Relaxed structures from a DFT study of interstitial H near the interface of ZrO2/SiO2 on Si(001)

They can include metastable forms and reference structures, such as a clean host or a free molecule. Learned potentials proposed many of the starting structures, and made any amorphous part.

A periodic cell (H9O260Si244Zr66, charge -1), relaxed in HSE06:
579
Lattice="10.8885 10.8885 0 -10.8885 10.8885 0 1.0815 -0.3679 38.1182" pbc="T T T"
O -8.029 13.608 0.199
O 2.861 13.609 0.189
O -2.565 8.105 0.251
Si -1.427 9.262 0.287
Si -6.851 14.732 0.311
Si 4.038 14.734 0.306
O -2.564 18.994 0.253
Si -1.421 20.146 0.298
Si 2.006 7.048 0.392
Si 1.601 12.609 0.435
Si 2.009 17.93 0.387
Si 1.6 1.722 0.45
Si -3.687 6.968 0.526
Si -6.781 9.383 0.459
Si 4.111 9.383 0.458
Si -3.684 17.853 0.522
Si -3.381 12.675 0.589
Si 7.509 12.676 0.601
Si -1.709 14.454 0.642
Si -1.707 3.565 0.653
Si 0.246 8.143 1.569
Si 2.831 10.938 1.648
Si 0.25 19.024 1.572
Si 3.026 5.454 1.738
Si -8.058 10.935 1.654
Si -2.409 10.899 1.738
Si 8.483 10.897 1.744
Si -5.212 13.659 1.683
Si 5.675 13.663 1.685
Si 3.028 16.341 1.737
Si -2.579 5.379 1.831
Si -5.253 8.186 1.78
Si 5.638 8.184 1.777
Si -2.578 16.264 1.828
Si 0.104 2.752 1.889
Si 0.104 13.639 1.875
Si -1.1 6.789 3.02
Si -9.359 9.523 3.026
Si 1.529 9.527 3.022
Si -6.614 12.26 3.006
Si 4.274 12.261 3.004
Si -1.099 17.673 3.021
Si 1.563 4.153 3.094
Si -3.854 9.566 3.075
Si 7.035 9.563 3.075
Si 1.561 15.038 3.088
Si -1.105 1.283 3.222
Si -3.964 4.1 3.186
Si -6.55 6.791 3.151
Si 4.34 6.792 3.15
Si -1.105 12.173 3.213
Si -3.963 14.986 3.183
Si -7.977 8.181 4.412
Si -2.482 8.159 4.395
Si 2.911 8.184 4.409
Si -5.258 10.909 4.412
Si 5.63 10.909 4.409
Si -7.958 13.622 4.403
Si 2.928 13.621 4.401
Si -2.481 19.044 4.395
Si -2.54 2.7 4.463
Si 0.214 5.483 4.464
Si -10.632 10.825 4.522
Si 0.256 10.829 4.517
Si -2.538 13.588 4.46
Si 0.214 16.366 4.463
Si -5.248 5.459 4.561
Si -5.247 16.346 4.559
Si -1.156 4.085 5.796
Si 4.253 4.074 5.829
Si -3.832 6.828 5.826
Si 1.568 6.839 5.804
Si -6.603 9.535 5.785
Si -1.151 9.491 5.819
Si 4.285 9.536 5.784
Si -3.905 12.245 5.805
Si 6.98 12.244 5.806
Si -9.282 12.252 5.81
Si 1.605 12.253 5.809
Si -1.156 14.971 5.796
Si 4.249 14.962 5.828
Si -3.832 17.714 5.826
Si 1.567 17.723 5.804
Si -1.152 20.375 5.821
Si -2.524 10.879 7.138
Si 8.362 10.876 7.138
Si 0.213 2.72 7.154
Si -2.497 5.441 7.187
Si 2.911 5.466 7.159
Si -5.227 8.184 7.162
Si 0.207 8.152 7.189
Si 5.661 8.183 7.16
Si -7.937 10.898 7.184
Si 2.95 10.899 7.183
Si -5.25 13.61 7.166
Si 0.213 13.608 7.155
Si 5.634 13.609 7.164
Si -2.496 16.329 7.188
Si 2.908 16.352 7.161
Si 0.206 19.036 7.191
Si -1.174 1.354 8.497
Si -3.892 4.074 8.519
Si 1.561 4.108 8.511
Si -6.595 6.802 8.514
Si 4.295 6.803 8.516
Si -9.318 9.52 8.522
Si -3.86 9.54 8.524
Si 1.571 9.524 8.523
Si 7.026 9.537 8.526
Si -1.173 12.244 8.501
Si -6.574 12.259 8.548
Si 4.311 12.258 8.549
Si -3.888 14.963 8.524
Si 1.558 14.995 8.515
Si -1.145 6.8 8.559
Si -1.146 17.686 8.562
Si 2.953 2.779 9.859
Si -5.243 5.438 9.885
Si 0.21 5.435 9.907
Si 5.649 5.439 9.888
Si -7.937 8.172 9.883
Si -2.522 8.17 9.902
Si 2.953 8.176 9.883
Si 8.364 8.167 9.904
Si -5.192 10.904 9.894
Si 0.168 10.862 9.854
Si 5.692 10.903 9.894
Si 11.055 10.859 9.85
Si -2.54 13.59 9.883
Si 8.345 13.588 9.876
Si 2.95 13.664 9.863
Si 0.208 16.321 9.913
Si 1.56 1.372 11.09
Si 1.558 12.261 11.101
Si -1.206 4.078 11.214
Si -3.901 6.808 11.241
Si 1.585 6.814 11.24
Si -6.529 9.523 11.221
Si 4.356 9.526 11.227
Si -1.205 14.967 11.229
Si 1.584 17.7 11.244
Si 4.316 4.098 11.296
Si 6.988 6.807 11.251
Si -1.184 9.531 11.289
Si 9.703 9.529 11.288
Si -3.862 12.24 11.314
Si 7.024 12.238 11.311
Si 4.313 14.985 11.295
Si 0.167 2.646 12.447
Si -7.917 10.969 12.415
Si 2.967 10.968 12.428
Si 0.171 13.535 12.466
Si -2.551 5.456 12.595
Si 2.965 5.511 12.629
Si 0.219 8.165 12.601
Si -2.552 16.345 12.612
Si 2.964 16.394 12.633
Si 0.216 19.052 12.602
Si -5.205 8.168 12.66
Si 5.683 8.172 12.665
Si -2.559 10.841 12.724
Si 8.328 10.84 12.722
Si -5.212 13.613 12.685
Si 5.674 13.61 12.683
Si 1.523 4.037 13.717
Si -9.216 9.599 13.749
Si 1.528 14.925 13.739
Si 1.667 9.597 13.765
Si -6.614 12.196 13.949
Si 9.783 12.205 13.945
Si -1.161 6.811 13.953
Si -1.108 12.202 13.958
Si 4.274 12.199 13.957
Si 7.014 15.002 14.045
Si -1.158 17.702 13.967
Si -6.63 6.904 14.076
Si 4.252 6.913 14.079
Si -3.879 15 14.062
Si -3.884 9.469 14.177
Si 7.007 9.47 14.184
Si 2.614 2.519 15.08
Si 0.042 5.171 15.084
Si 2.618 13.403 15.103
Si 0.04 16.059 15.1
Si 0.564 0.178 15.166
Si -2.168 2.957 15.215
Si -7.61 8.763 15.223
Si 3.279 8.772 15.242
Si -5.795 10.393 15.248
Si 0.559 11.063 15.186
Si -2.17 13.841 15.232
Si 5.097 10.397 15.253
Si -5.028 5.749 15.351
Si 5.852 5.76 15.353
Si -2.644 7.838 15.499
Si 8.245 7.841 15.515
O 1.56 1.39 15.614
O 1.559 12.274 15.619
O -1.051 4.075 15.678
O -1.056 14.963 15.689
O -3.825 6.757 15.79
O 7.063 6.759 15.788
H 0.829 5.794 16.169
H 0.82 16.679 16.192
O 3.031 3.358 16.404
O 3.031 14.207 16.449
O 8.164 13.084 16.545
O 0.321 10.242 16.584
H -5.52 10.818 16.65
O -2.713 13.075 16.567
O 0.311 21.115 16.552
O 2.5 8.658 16.709
H 5.374 10.824 16.654
O 2.485 19.519 16.68
O 5.129 5.408 16.767
O 5.152 16.251 16.761
O -1.974 8.095 16.981
O -1.992 18.976 17.009
Si 1.286 20.238 17.528
Si 1.295 9.366 17.562
O -4.406 14.441 17.933
Si 2.578 3.402 17.958
O -0.847 5.931 18.024
Si 2.577 14.274 18.002
O 6.465 14.386 17.979
O 1.068 4.015 18.099
Si -3.022 13.611 18.067
Si 7.874 13.594 18.056
O 1.066 14.892 18.126
O -0.855 16.818 18.053
Si 5.319 4.646 18.172
Si -1.094 7.518 18.233
O 0.347 8.251 18.24
Si 5.324 15.511 18.18
O 0.343 19.138 18.233
Si -1.097 18.406 18.255
O -1.659 3.494 18.501
O -8.256 12.794 18.526
O -1.66 14.38 18.526
O 3.826 4.197 18.647
O 2.642 12.796 18.619
Si -0.388 4.513 18.679
O -8.916 10.264 18.663
O 1.974 10.268 18.715
O 3.825 15.091 18.664
Si -0.388 15.398 18.705
O 7.542 12.366 19.022
O -3.419 12.419 19.052
O -4.939 5.552 19.345
O 5.931 5.563 19.354
Si -8.832 11.652 19.491
Si 2.058 11.643 19.574
O -1.853 7.765 19.664
O -1.828 18.673 19.702
O 0.559 1.244 19.904
O -4.24 10.107 20.037
O 6.675 10.091 20.049
O 0.556 12.125 19.963
O -0.178 4.731 20.252
Si -3.362 11.449 20.336
Si 7.567 11.431 20.33
O -0.177 15.627 20.276
O -1.771 11.141 20.521
O 9.152 11.113 20.557
O -7.921 11.49 20.805
Si -4.504 5.183 20.868
O 2.942 11.465 20.906
Si -4.511 16.086 20.873
Si -0.455 1.012 21.12
O -3.065 4.513 21.122
Si -0.505 11.906 21.139
O -3.066 15.437 21.136
Si -1.675 7.991 21.271
Si -1.687 18.892 21.313
Zr -4.907 8.798 21.355
Zr 5.977 8.817 21.378
O -5.598 15.044 21.506
O 5.279 15.049 21.5
O -4.502 6.645 21.571
O 6.358 6.659 21.581
O -0.492 8.935 21.651
O -3.82 12.105 21.73
O 7.087 12.109 21.704
O 3.223 16.63 21.732
O 3.277 5.773 21.767
O -6.758 8.202 21.782
O -0.542 19.857 21.751
O -0.828 2.394 21.94
Zr -1.176 4.457 21.877
Zr -1.178 15.346 21.899
O 4.138 8.241 21.953
O -0.861 13.296 21.954
O -1.56 6.573 22.103
O -3.016 8.564 22.072
O 7.844 8.571 22.098
O -1.571 17.475 22.139
O 2.844 3.175 22.181
O 2.863 14.029 22.224
O 1.568 18.61 22.225
Si 3.903 4.372 22.269
O 1.555 7.673 22.271
Si 3.889 15.257 22.262
O 0.284 0.3 22.378
O 0.145 11.163 22.423
Si 3.038 18.082 22.408
Si 3.03 7.192 22.482
O -5.458 10.222 22.674
O 5.386 10.29 22.662
Zr -7.772 11.947 22.717
Zr 3.156 11.92 22.83
O 0.391 4.789 23.207
Zr 0.7 9.231 23.215
O 0.392 15.686 23.223
Zr 0.741 20.127 23.226
Zr -3.299 6.648 23.405
O -8.231 10.002 23.358
O 2.598 9.961 23.366
Zr -3.316 17.523 23.422
Zr -4.31 11.724 23.63
Zr 6.597 11.758 23.608
O -6.068 12.742 23.615
O 4.894 12.828 23.665
O 1.654 1.827 23.825
O 1.613 12.699 23.805
O 3.876 4.564 23.926
O -4.414 5.026 23.923
O 3.86 15.482 23.914
Zr -0.418 1.559 24.034
O -2.027 4.88 24.003
O -2.037 15.76 24.016
O -4.424 15.907 23.96
O 3.367 7.209 24.143
O -4.994 7.623 24.126
O 5.887 7.622 24.144
Zr -0.452 12.425 24.064
O -2.468 12.874 24.111
O 8.44 12.89 24.085
O 3.383 18.105 24.061
Zr 1.856 3.846 24.237
Zr 1.857 14.714 24.243
Zr -6.442 9.225 24.277
Zr 4.448 9.218 24.25
Zr -0.445 6.039 24.796
O -2.123 7.454 24.837
O 0.588 7.857 24.783
O -0.204 10.623 24.849
O 10.697 10.646 24.835
Zr -0.465 16.917 24.814
O 0.585 18.733 24.779
O -2.159 18.334 24.873
O -4.616 10.132 25.016
O 6.263 10.166 24.977
Zr 5.03 5.938 25.119
Zr 7.526 14.522 25.135
Zr 5.036 16.825 25.077
O 3.738 11.199 25.188
Zr -3.393 14.496 25.153
O 0.124 3.065 25.338
O -7.061 11.124 25.334
O 0.125 13.957 25.349
O 1.406 5.504 25.503
O 1.373 16.358 25.535
O -4.366 12.607 25.572
O 6.599 12.582 25.61
Zr -6.393 13.11 25.805
Zr 4.551 13.098 25.818
O 2.685 3.072 25.986
O 2.724 13.911 25.979
O 5.602 14.904 26.035
O -7.237 8.678 26.092
O 3.718 8.768 26.143
O -5.313 14.922 26.097
Zr 2.14 7.323 26.15
Zr 2.124 18.18 26.155
O -4.151 6.265 26.422
O 6.702 6.311 26.459
O -2.276 9.811 26.579
O 8.674 9.777 26.621
O 3.747 16.888 26.613
O -1.033 5.992 26.681
O 3.754 6.044 26.652
O -1.084 16.901 26.701
Zr 6.892 10.673 26.843
Zr -2.516 7.599 26.868
Zr 8.338 7.597 26.891
Zr -0.388 10.415 26.913
Zr 10.61 10.456 26.922
Zr -4.177 10.564 26.936
O -2.885 3.746 27.034
O 1.307 9.148 27.016
Zr 3.043 10.483 27.036
O 1.492 11.686 27.013
O -2.903 14.654 27.04
O 1.546 0.788 27.063
Zr -7.745 10.404 27.12
O 1.329 20.019 27.061
O -0.914 1.476 27.176
O -0.937 12.357 27.16
Zr 0.981 2.713 27.261
Zr 0.944 13.619 27.261
O 4.716 11.824 27.466
H -5.898 9.792 27.615
O -6.284 12.12 27.553
O 6.545 8.88 27.701
O -4.023 8.692 27.821
Zr -4.346 4.952 28.008
Zr -4.38 15.85 28.033
O -0.854 7.967 28.095
O 1.867 6.861 28.186
O 1.903 17.744 28.202
O -0.885 18.817 28.157
O -0.47 3.925 28.335
O -3.651 12.032 28.265
O 7.281 12.043 28.296
O -0.502 14.807 28.33
O 2.263 14.652 28.449
Zr -1.971 2.506 28.546
O 2.264 3.773 28.468
Zr -2.019 13.362 28.517
O 4.939 14.604 28.596
Zr 3.394 16.355 28.631
O 4.908 3.839 28.711
Zr 3.393 5.483 28.667
O -2.778 6.132 28.664
O -2.835 17.082 28.68
Zr -0.852 5.883 28.842
O -5.674 6.454 28.947
Zr -0.904 16.759 28.886
O 5.212 6.487 28.982
O 2.83 9.69 29.022
O -0.258 10.347 29.021
O 10.636 10.339 29.018
Zr 0.864 8.544 29.125
O -8.093 9.688 29.133
Zr 0.844 19.411 29.159
Zr -5.31 12.821 29.327
Zr 5.618 12.791 29.333
Zr -5.138 8.408 29.483
Zr 5.8 8.391 29.542
O 0.898 12.776 29.538
O -3.592 14.347 29.549
O 0.883 1.893 29.568
O 7.311 14.347 29.559
O 5.418 10.536 29.818
O -5.448 10.591 29.86
O 3.74 12.424 30.038
O -7.158 12.455 30.11
O 0.159 6.998 30.266
O 0.175 17.834 30.282
Zr 2.328 2.994 30.376
O -1.656 12.744 30.417
O 9.229 12.735 30.438
Zr 2.349 13.865 30.359
O 2.828 5.151 30.535
O 2.894 15.998 30.517
O -3.591 8.199 30.571
O 7.4 8.25 30.559
Zr -7.238 10.421 30.741
Zr 3.616 10.391 30.685
Zr -0.005 11.388 30.743
Zr 10.88 11.375 30.763
O -1.334 15.523 30.948
O -1.323 4.618 30.955
O 0.946 9.393 31.044
O -6.41 8.547 31.119
O 4.463 8.532 31.091
O 0.858 20.256 31.075
O -5.034 13.419 31.437
O 5.854 13.4 31.419
Zr -2.977 14.141 31.555
Zr 7.924 14.148 31.562
O 1.932 0.864 31.809
O 1.96 11.781 31.781
O 1.073 3.703 31.897
O 1.075 14.593 31.851
Si -3.208 8.43 32.114
Si 7.715 8.441 32.129
O 3.527 3.442 32.237
Si -0.298 4.511 32.182
O 3.528 14.299 32.236
Si -0.296 15.391 32.164
O -3.8 4.95 32.279
Zr 0.258 7.914 32.306
O -3.798 15.839 32.279
Zr 0.267 18.776 32.341
O 2.424 7.248 32.445
O -1.728 7.902 32.352
O 2.432 18.119 32.431
O -1.717 18.767 32.404
O -3.442 9.978 32.497
O 7.465 9.984 32.515
O -1.011 10.979 32.451
O 9.881 11.01 32.483
Zr 2.521 5.218 32.647
Zr 2.534 16.093 32.634
Si -6.062 13.517 32.691
Si 4.841 13.505 32.689
O 0.342 5.858 32.787
O -3.048 12.62 32.813
O 7.827 12.633 32.831
O 0.352 16.719 32.801
O -7.687 9.865 32.924
O 3.203 9.871 32.889
O -4.359 7.608 32.994
O 6.529 7.613 32.953
Zr -6.8 7.984 33.146
Si -2.479 11.147 33.1
Si 8.412 11.166 33.121
O -6.658 12.044 33.069
O 4.259 12.033 33.075
O 4.755 5.978 33.165
Zr 4.075 7.993 33.154
Si -8.162 11.387 33.192
Si 2.747 11.396 33.166
O 4.754 16.851 33.16
O -1.08 3.623 33.325
Si -4.491 5.955 33.3
Si 6.399 5.966 33.291
O -1.072 14.491 33.301
O -5.464 14.205 34.049
O 5.435 14.204 34.042
O 0.279 8.722 34.13
O 0.302 19.61 34.149
O 1.916 0.804 34.52
O 1.927 11.699 34.492
O 2.425 5.245 34.611
O 2.437 16.12 34.599
O -3.685 5.829 34.717
O -2.623 10.97 34.727
O 8.265 10.979 34.745
O -3.685 16.746 34.71
Si -0.881 14.335 34.946
Si -0.881 3.454 34.967
O 3.421 7.649 35.02
O 3.425 18.525 35.015
O 0.638 2.9 35.337
O 0.639 13.783 35.321
O -1.246 4.915 35.547
O -1.632 7.462 35.461
O -2.068 13.394 35.47
O 3.498 13.425 35.547
O 8.819 13.402 35.49
O -1.252 15.797 35.518
O -1.618 18.351 35.47
O 3.495 2.531 35.559
Si 2.446 6.49 35.635
Si -0.143 8.146 35.563
Si 1.97 12.842 35.645
Si -5.77 13.681 35.571
Si 5.12 13.687 35.566
Si 2.456 17.364 35.628
Si -0.126 19.026 35.577
Si 1.964 1.956 35.664
Si -2.403 6.059 35.692
Si -3.06 12.138 35.749
O -4.671 12.469 35.715
O 6.216 12.475 35.724
Si -2.397 16.949 35.684
Si 7.826 12.146 35.765
O 0.944 7.014 35.943
O 0.952 17.883 35.945
O -0.101 9.222 36.815
O -5.448 14.672 36.832
O 5.438 14.68 36.827
O -0.081 20.102 36.828
O 1.883 1.245 37.121
O 2.872 5.912 37.098
O 1.891 12.129 37.102
O 2.883 16.788 37.094
O -3.039 6.009 37.188
O -3.027 16.89 37.182
O -2.732 11.676 37.256
O 8.152 11.678 37.27
H -0.138 3.629 37.449
H -5.05 9.591 37.37
H 5.842 9.588 37.368
H -0.145 14.52 37.437
O -6.784 7.886 38.105
O 4.106 7.887 38.108
